First-principles data

Compound  Case  Method  Remark  E_coads (both molecules before reaction, negative when bound) [eV]
a-SiO2 with Si-CH3 species at an areal density of 4.1 nm⁻²  etch step (*O)2Si(CH3)2 + HF(g) + HF(g) → (*O)SiF(CH3)2 + *OH + HF(g) (HF breaking the Si-O back bond, with a second HF as the proton's relay), reacting Si: initial d(Si-O) = 1.64, 1.65 Å, d(Si-C) = 1.84, 1.85 Å, 1.65 Å bond broken, 1.45 nm² supercell  HSE06-D3(BJ)//r²SCAN+rVV10 with a CCSD(T) cluster correction  not checked against measurements; one patch of a glass that a learned potential made; one site of one small amorphous model  -0.76